Computed values

| crystal | symmetry | system | theory | remark | surface energy per unit area [J/m2] | measured |
|---|---|---|---|---|---|---|
| B11 TiAg (110) surface | - | 8.1 Å film | MACE-MPA-0 (machine-learned potential) | - | 1.33 | - |
| trigonal Nb2Mn (0001) surface | P-3m1 | 11.4 Å film | SevenNet-0 (machine-learned potential) | - | 2.19 | - |
| tetragonal LaRhGe3 (100) surface | I4mm | 4.4 Å film | PET-OMat-S (machine-learned potential) | - | 0.91 | - |
| monoclinic ZnP2O6 (001) surface | C2/c | 4.7 Å film | RPBE | - | 0.71 | - |
| zinc-blende InN (110) surface | - | 7.1 Å film | PET-MAD-S 1.6+D3(BJ) (machine-learned potential) | - | 1.68 | - |
| tetragonal NiAgCu2Al2 (110) surface | P4mm | 4.3 Å film | AM05 | doubtful: it includes the strain energy of another functional's geometry | 1.58 | - |
| orthorhombic ordered Ga0.6Al0.4P0.4As0.6 (100) surface | Imm2 | 4.0 Å film | PBEsol+D3(BJ) | doubtful: it includes the strain energy of another functional's geometry | 0.88 | - |
| orthorhombic ordered Zr0.5Ti0.5Si (100) surface | Pmn2_1 | 5.6 Å film | PET-OMat-S (machine-learned potential) | - | 1.79 | - |
| CaMgSi | P-6m2 | (11-20) surface, 9.1 Å film | PBEsol | - | 0.95 | - |
| W2MoTaN4 | P3m1 | (11-20) surface, 4.3 Å film | r²SCAN | doubtful: it includes the strain energy of another functional's geometry | 2.83 | - |
| orthorhombic ordered InP0.4As0.4Sb0.2 (100) surface | Imm2 | 8.7 Å film | PBE+D3(BJ) | - | 0.65 | - |
| gamma-Ni (111) surface | - | 6.0 Å film | PET-OMat-S (machine-learned potential) | - | 2.06 | Ni (Fm-3m): mean surface energy = 1.9 J/m² (at high temperature, weighted wire creep) |
| TaB | Cmcm | (001) surface, 6.3 Å film | WC | doubtful: it includes the strain energy of another functional's geometry | 3.78 | - |
| trigonal LiNbO3 (11-20) surface | - | 10.4 Å film | PBE | - | 0.92 | - |
| tetragonal Fe6AlAsN2 (100) surface | I-42m | 10.4 Å film | PBE | - | 1.71 | - |
| tetragonal HfTi2N3 (110) surface | I4/mmm | 8.7 Å film | r²SCAN | doubtful: it includes the strain energy of another functional's geometry | 1.56 | - |
| rock-salt YBi (001) surface | - | 15.8 Å film | PBE | - | 0.47 | - |
| tetragonal NbO2 (110) surface | I4_1/a | 3.4 Å film | PBE | - | 1.12 | - |
| chalcopyrite CuGaSe2 | I-42d | (110) surface, 4.0 Å film | PBE+D3(BJ) | doubtful: it includes the strain energy of another functional's geometry | 0.51 | - |
| orthorhombic Ag2PdO2 (010) surface | Immm | 9.1 Å film | MACE-MPA-0 (machine-learned potential) | - | 0.68 | - |
| ZrMoN2 | P-6m2 | (11-20) surface, 7.4 Å film | PET-OMat-S (machine-learned potential) | - | 1.82 | - |
| trigonal TlGaPAs (11-20) surface | P3m1 | 4.1 Å film | PET-OMAD-S (machine-learned potential) | - | 0.37 | - |
| orthorhombic NbW (100) surface | Cmmm | 9.6 Å film | SevenNet-0 (machine-learned potential) | - | 3.22 | - |
| tetragonal V2CN (110) surface | P4/mmm | 10.3 Å film | PBEsol | doubtful: it includes the strain energy of another functional's geometry | 1.40 | - |